Computed values

orthorhombic ZnGeN2, (010) surface, film thickness 16.0 Å by vdW-DF-cx (remark: doubtful: it includes the strain energy of another functional's geometry) → surface energy γ 2.04 J/m^2
Ca4TeSF4 in Cmmm, orthorhombic by DD-PBE0 → calculated bandgap energy 3.80 eV
In2GaBP4 in Pm, monoclinic, substitutional As on the P site (site 4 of 4), on 1 of 16 sublattice sites by DFT (r2SCAN) → unit cell dimension a 6.689 Å, lattice constant b 3.877 Å, c 6.792 Å, mean distance between the dopant and its 4 nearest neighbours 2.497 Å, lattice volume change on a per-atom basis 0.736 %
Ba3Zn2Sn2 in C2/m, monoclinic, substitutional Cs on the Ba site (8-fold site), on 1 of 12 sublattice sites by DFT-PBEsol → average DOS within approximately ±0.4 eV of the Fermi level 0.649 states/eV per atom
ordered Mg2.5Zn0.5Ag in Pbam, orthorhombic, neutral Mg-site vacancy (next to 4 Ag, 8 Mg and 2 Zn), 32-atom supercell by DFT (r2SCAN) → mean outward displacement of first-shell atoms from the defect site -0.184 Å, largest displacement of a host atom 1.391 Å
WPt4Cu3 in I4/mmm, (100) surface, 5.8 Å film by BEEF-vdW → WF 5.33 eV
Mg2RhBiO6 in R3 by DFT (r2SCAN) → calculated width of the largest electronic gap close to E_F 0.904 eV, calculated ε(lowest unoccupied) − ε(highest occupied) 0.139 eV
MoPtPd in Imm2, orthorhombic by PET-OMAD-S (machine-learned potential) → mean atomic volume 14.7 Å³ per atom
ordered CdS0.2Se0.8 in I-4, tetragonal, (100) surface, film thickness 14.3 Å by DFT-PBEsol → E_vac − E_CBM 4.92 eV
Be3Mn4Si3O12Se in P-43n by LAK (remark: not the ground state) → magnetization M 0.87 Bohr magnetons per atom
NbRh in Pmma, orthorhombic, (110) surface, film thickness 5.1 Å by r2SCAN+rVV10 → average DOS within approximately ±0.2 eV of the Fermi level 0.821 states/eV per atom
TiV3Pd8 in C2/m by hybrid DFT (HSE06) (remark: doubtful: it includes the strain energy of another functional's geometry) → formation energy from the elements -0.43 eV atom⁻¹
PdPt2Si2 in P4/mbm, tetragonal by DFT (r2SCAN) → formation energy from the elements -0.50 eV atom⁻¹
Rb2RhCo2S4 in Fmmm, (110) surface, 7.4 Å film by hybrid DFT (HSE06) → magnetization M 0.48 Bohr magnetons per atom
Y4CuIn in P2_1/m, monoclinic by DFT-PBEsol → mean atomic volume 25.8 Å³ per atom
ScTiNi in Pnma, orthorhombic by r2SCAN+SOC → average DOS within approximately ±0.4 eV of the Fermi level 0.726 states/eV per atom